Calculated properties

C4 Cr1 Hf1 Zr2 (P1̄, triclinic), P1̄ atomic arrangement / DFT-PBEsol / ΔEf -0.57 eV per atom
Ag3 Ga2 Ti5 (P3m1, trigonal) / DFT-PBEsol / ΔEf -0.07 eV per atom
Li1 Ru2 Sc4 (R3̄m, rhombohedral) / PET-OMat-S (machine-learned potential) / ΔEf -0.33 eV per atom
Au2 Ba1 P2 (I4/mmm, tetragonal) / PET-OMat-S (machine-learned potential) / ΔEf -0.46 eV per atom
B6 Lu2 Mg1 (P6/mmm, hexagonal), P6/mmm ordering, 33% unlike pairs / DFT-PBEsol / ΔEf -0.53 eV per atom
Ca3 Mo2 O7 (I4/mmm, tetragonal) / r2SCAN+rVV10 (remark: doubtful: it includes the strain energy of another functional's geometry) / ΔEf -2.70 eV per atom
La4 Sb1 Te3 (Cmmm, orthorhombic) / r2SCAN+SOC (remark: doubtful: it includes the strain energy of another functional's geometry) / ΔEf -1.79 eV per atom
S8 Ta3 W1 (P6̄m2, hexagonal) / DFT-HSE06 (remark: doubtful: it includes the strain energy of another functional's geometry) / ΔEf -1.06 eV per atom
B2 P1 Sb1 (P3m1, trigonal) / DFT-r2SCAN / ΔEf 0.10 eV per atom
Cu1 Mn2 Ni2 Pd1 (I4/mmm, tetragonal), I4/mmm ordering, 56% unlike pairs / PET-OMat-S (machine-learned potential) / ΔEf -0.06 eV per atom
Ag6 Al1 Mg8 Sn1 (I4/mmm, tetragonal) / DFT (LDA) (remark: doubtful: it includes the strain energy of another functional's geometry) / ΔEf -0.20 eV per atom
Bi1 S3 Sb1 (C2/m, monoclinic) / DFT-PBEsol / ΔEf 0.14 eV per atom
Zr2CoPdSi2 (C2/m) / DFT-PBEsol / ΔEf -0.92 eV per atom
Al1 Co1 Ge1 (P4/nmm, tetragonal) / MACE-MPA-0 (machine-learned potential) / ΔEf -0.36 eV per atom
Cu1 Lu1 O2 (P6₃/mmc, hexagonal) / DFT-r2SCAN / ΔEf -2.60 eV per atom
Hf2 Mg1 N1 (C2/m, monoclinic) / DFT-HSE06 (remark: doubtful: it includes the strain energy of another functional's geometry) / ΔEf -0.94 eV per atom
Ge2 Ni7 Si2 (P3m1, trigonal) / LAK (remark: doubtful: it includes the strain energy of another functional's geometry) / ΔEf -0.18 eV per atom
C2 Ga1 Ge1 W4 (P6̄m2, hexagonal) / AM05 / ΔEf 0.06 eV per atom
V2CrGaO6 (R3) / DFT-r2SCAN / ΔEf -2.44 eV per atom
NbMo3S2Se6 (P3m1) / DFT-PBEsol (remark: doubtful: it includes the strain energy of another functional's geometry) / ΔEf -0.80 eV per atom
Ga1 In1 P2 (Pmm2, orthorhombic) / DFT-r2SCAN / ΔEf 0.18 eV per atom
Co3 Ni2 Ru1 Si4 (C2/m, monoclinic) / DFT-r2SCAN / ΔEf -0.37 eV per atom
Co2 Ir1 Sc1 (P4/mmm, tetragonal) / DFT-r2SCAN (remark: doubtful: a missing or small moment may come from starting with too little spin, or none) / ΔEf -0.13 eV per atom
Ti4Pt2Si3Ge (Amm2) / DFT-PBEsol / ΔEf -0.90 eV per atom